{"formula": "InGaAlN3 (0 0 1) surface", "sg": "P2_1", "case": "9.8 Å thin film", "xc": "PBE", "remark": "doubtful: it includes the strain energy of another functional's geometry", "surface energy [J/m^2]": 1.95}
{"formula": "TaNbFe4Al2", "sg": "R-3m", "case": "(11-20) surface, 6.3 Å film", "xc": "PBEsol", "remark": "doubtful: it includes the strain energy of another functional's geometry", "surface energy [J/m^2]": 2.98}
{"formula": "Al6P4SbAs (0 1 0) surface", "sg": "Cm", "case": "11.9 Å thin film", "xc": "PET-OMat-S (machine-learned potential)", "surface energy [J/m^2]": 0.88}
{"formula": "Pd2GeSi (1 0 0) surface", "sg": "Pmn2_1", "case": "5.2 Å thin film", "xc": "PBEsol", "remark": "doubtful: it includes the strain energy of another functional's geometry", "surface energy [J/m^2]": 1.41}
{"formula": "AuScO2 (10-10) surface", "sg": "P6_3/mmc", "case": "8.4 Å thin film", "xc": "WC", "remark": "doubtful: it includes the strain energy of another functional's geometry", "surface energy [J/m^2]": 0.95}
{"formula": "LiAlPI (11-20) surface", "sg": "R3m", "case": "6.3 Å thin film", "xc": "LDA", "remark": "doubtful: the cells may differ in a second way, such as a distortion that only some of them made, so their differences needn't come from the stated change", "surface energy [J/m^2]": -0.13}
{"formula": "β-InGaO3 (1 0 0) surface", "case": "12.7 Å thin film", "xc": "PBEsol", "surface energy [J/m^2]": 0.50}
{"formula": "CdInAlO4", "sg": "R3m", "case": "(11-20) surface, 8.4 Å film", "xc": "PBEsol", "remark": "doubtful: it includes the strain energy of another functional's geometry", "surface energy [J/m^2]": 1.10}
{"formula": "InSn (1 0 0) surface", "sg": "C2/m", "case": "10.8 Å thin film", "xc": "PBE", "remark": "doubtful: it includes the strain energy of another functional's geometry", "surface energy [J/m^2]": 0.27}
{"formula": "CoMoGe2 (1 0 0) surface", "sg": "P2_1", "case": "4.8 Å thin film", "xc": "PBEsol", "surface energy [J/m^2]": 1.53}
{"formula": "WGeSi", "sg": "Ibam", "case": "(100) surface, 4.0 Å film", "xc": "PBEsol", "surface energy [J/m^2]": 1.94}
{"formula": "RuAuGe2", "sg": "Pmn21", "case": "(100) surface, 7.3 Å film", "xc": "LDA", "remark": "doubtful: it includes the strain energy of another functional's geometry", "surface energy [J/m^2]": 1.49}